r²SCAN+rVV10 gives Cd₂RbCl₅ (Cmcm) an electron effective mass of 0.47 electron masses.
r²SCAN+rVV10 gives In₂Sb₃ (R3̄m) a band centre from the Fermi level (filled shells, Sb 5p) of -3.05 eV.
r²SCAN shifted to the HSE06 gap predicts that CeHf7O16 (P1) has a refractive index at 589 nm (at 59° from c) of 2.14, a refractive index at 589 nm (at 32° from a) of 2.15 and a refractive index at 589 nm (at 28° from b) of 2.19.
r2SCAN predicts that UBeRbS₄ (P2₁/m) has a sizes of spin moments (with spin-orbit coupling, U) of 1.08 μB.